Simulation summary

Formula  Case  Functional  Remark  Result
amorphous SiO2 with 4.1 OH/nm²  reaction O-H* + BuCHCH2 → O-(BuCHCH2·H)* (BuCHCH2 = 1-hexene), 1.45 nm² cell  HSE06-D3(BJ)//r2SCAN+rVV10  not checked against measurements; one patch of a glass that a learned potential made; the slab has a lower form  reaction energy with the products still adsorbed and the surface annealed, referenced to the separated reactants -1.22 eV
NiCl2 + H → NiCl + HCl reaction with all species adsorbed on Ni/Si-terminated NiSi(111)  -  rev-vdW-DF2  this method puts whole depositions too far uphill  energy of reaction with all species adsorbed separately 1.14 eV
the reaction SiH3F* → SiH2F* + H* on Si-terminated tetragonal MoSi2(112)  -  RPBE//rev-vdW-DF2  not checked against measurements  energy of reaction with all species adsorbed separately -1.06 eV
amorphous SiOCN network in which 11% of the atoms are hydrogen (simulation cell Si40O40N18C10H14)  reaction Si-C + NH3 → Si-NH2 + H-C of one molecule with one Si-C bond, at one 1.98 Å bond picked for a low transition state and for a low product, with the attacked Si bonded to 2 O, 1 N and 1 C, and the leaving C to 2 H and 2 Si at angles of 97°, 109° and 140° to the bond  PBE0-D3(BJ) on r2SCAN+rVV10 geometries  the same calculation in r2SCAN+rVV10 missed its lab check on reaction energies; the glass is a bond-switching model  net reaction energy E_rxn (reference: molecule in vacuum and empty glass matrix, negative values favorable) -2.72 eV
decomposition of surface-bound CH3C(O)O to surface-bound CH2C(O)O and H on Ir(111) with 9.7 coadsorbed O atoms per nm²  1.03 nm² cell  rev-vdW-DF2  not checked against measurements; the layer rearranges into a higher form than its reference, and a lower one may exist; the search may have missed a lower arrangement of the layer  energy of reaction with all species adsorbed separately 1.27 eV
amorphous MoO3, OH coverage 4.1 nm⁻² (native MoOx model)  reaction O-H* + HfCl4 → O-HfCl3* + HCl at a full inhibitor layer of butanethiol (bound by BuSH + OH* → C4H9S* + H2O; 4.1 per nm²), less one molecule per cell,, 1.46 nm² cell  HSE06-D3(BJ)//r2SCAN+rVV10  not checked against measurements; one patch of a glass that a learned potential made; the separated products may be too high  reaction energy including product desorption, relative to the separated reactants -0.17 eV
surface reaction MoO2F2(ads) + SiH3(ads) → MoO2F(ads) + SiH3F(ads) on Mo(110)  -  rev-vdW-DF2  this method puts whole depositions too far uphill  energy of reaction with all species adsorbed separately -0.45 eV
amorphous TiO2 with 4.1 OH/nm²  reaction AcOH → OAc* + H* (by O-H scission; AcOH = acetic acid), 1.46 nm² cell  r2SCAN+rVV10  not checked against measurements; one patch of a glass that a learned potential made  E(adsorbed products) − E(separated reactants) -1.32 eV
amorphous Si2N2O with 1.7 NH2, 3.4 OH and 3.4 NH per nm²  reaction N-H* + GeH4 → N-GeH3* + H2, 1.18 nm² cell  optB88-vdW//r2SCAN+rVV10  not checked against measurements; its edge-sharing tetrahedra may be unusually reactive; one patch of a glass that a learned potential made; the slab has a lower form  E(adsorbed products) − E(separated reactants) -0.09 eV; reaction energy including product desorption, relative to the separated reactants -0.02 eV; by-product desorption energy 0.07 eV
C2H6* → 2 CH3* on Al-terminated Al3Ti(110)  -  optB88-vdW//rev-vdW-DF2  not checked against measurements  energy of reaction with all species adsorbed separately 0.46 eV
bare tungsten(110)  reaction [C2H6N]* + HfCp2Cl2 → Cl* + [C2H6N]Hf(C5H5)2Cl (HfCp2Cl2 = dichlorobis(cyclopentadienyl)hafnium) at a full inhibitor layer of bis(dimethylamino)dimethylsilane (bound by SiMe2(NMe2)2 → SiC4H12N* + C2H6N*; 1.3 per nm²), 1.48 nm² cell  r2SCAN+rVV10  not checked against measurements  E(adsorbed products) − E(separated reactants) -0.12 eV; reaction energy including product desorption, relative to the separated reactants 0.79 eV
splitting of N2H4* into 2 NH2* on the rhodium (111) facet bearing an acetylacetonate (acac) adlayer of 1.9 ligands per nm²  1.57 nm² cell, acac: acetylacetonate  optB88-vdW//rev-vdW-DF2  not checked against measurements  energy of reaction with all species adsorbed separately -0.92 eV